compound; space group; system; theory; remark; semilocal electron affinity [eV]; semilocal ionisation energy [eV]
BaS3 (barium sulfide); P-421m, tetragonal; (101) surface; DFT-r2SCAN; about 1.3 eV more on a face of like energy; 2.85; 4.63
(010)-oriented CaLaCrMoO6 surface; Pc, monoclinic; -; DFT-r2SCAN; -; 3.68; 3.91
(001)-oriented Hg2GeSe4 surface; I-4, tetragonal; -; r²SCAN+rVV10; -; 4.72; 5.54
Sc4C3 (scandium carbide); I-43d, cubic; (100) surface; r²SCAN+rVV10; -; 2.63; 3.06
β-Sr2SiO4; P21/c; (001) surface; DFT-r2SCAN; about 1.2 eV more on a face of like energy; -0.94; 4.43
CdZn2O3; Cc; (010) surface; r²SCAN+rVV10; -; 5.30; 5.81
Ba3SeO6; R-3; (11-20) surface; DFT-r2SCAN; about 1.2 eV less on a face of like energy; 1.84; 5.47
(11-20)-oriented ZnGaAsS surface; R3m, rhombohedral; -; r²SCAN+rVV10; -; 3.75; 5.30